r²SCAN+rVV10 predicts that ScThO3 (Pnma) has a largest atom-resolved magnetic moment of 0.28 μB, a μ_0M of 0.17 T, an abs(P(E_F)) of 17 % and a magnetic energy difference ΔE = E_other − E_FM (lowest-energy other order) of 8 meV per magnetic atom.

DFT (r2SCAN) predicts that CoPt4Ga2 (Ibam, orthorhombic) has a largest atom-resolved magnetic moment of 2.08 μB, a μ_0M of 0.00 T, an abs(P(E_F)) of 0.00 % and a magnetic energy difference ΔE = E_other − E_FM (lowest-energy other order) of -8 meV per magnetic atom.

DFT (r2SCAN) predicts that Co3NiIr2 (C2/m, monoclinic) has a largest atom-resolved magnetic moment of 2.10 μB, a μ_0M of 1.18 T, an abs(P(E_F)) of 60 % and a magnetic energy difference ΔE = E_other − E_FM (lowest-energy other order) of 53 meV per magnetic atom.

DFT (r2SCAN) predicts that Pb5Ru8O26 (R-3m, rhombohedral) has a largest atom-resolved magnetic moment of 1.07 μB, a μ_0M of 0.00 T and an abs(P(E_F)) of 0.00 %.

DFT (r2SCAN) gives YFe2Si2 (I4/mmm, tetragonal) a largest atom-resolved magnetic moment of 2.60 μB, a μ_0M of 0.75 T, an abs(P(E_F)) of 14 % and a magnetic energy difference ΔE = E_other − E_FM (lowest-energy other order) of 37 meV per magnetic atom.

r²SCAN+D3 predicts that Sr6Rh (Pnma, orthorhombic) (remark: the magnetic order is undecided) has a largest atom-resolved magnetic moment of 0.05 μB, a μ_0M of 0.02 T and an abs(P(E_F)) of 1 %.

DFT (r2SCAN) gives Ba3Ru2O9 (Cmcm) (remark: the magnetic order is undecided) a largest atom-resolved magnetic moment of 0.90 μB, a μ_0M of 0.22 T and a magnetic energy difference ΔE = E_other − E_FM (lowest-energy other order) of 1 meV per magnetic atom.

DFT (r2SCAN) predicts that Sc3BiAs (P4/nmm, tetragonal) (remark: the magnetic order is undecided) has a largest atom-resolved magnetic moment of 0.39 μB, a μ_0M of 0.05 T, an abs(P(E_F)) of 27 % and a magnetic energy difference ΔE = E_other − E_FM (lowest-energy other order) of 0.0 meV per magnetic atom.